Simulation summary

Q: What does DFT (r2SCAN) give for Pd2Zn [P2/m]?
A: The reflectance (450 nm) is 56 %, the reflectance (550 nm) is 61 %, the reflectance (633 nm) is 64 % and the reflectance (650 nm) is 65 %.